Calculated properties

(111) diamond surface with 2/3 ML F and 1/3 ML H coverage at a strain of −1% | PBEsol (remark: counted from the hydrogen-terminated face) | surface stress change: -1.14 N/m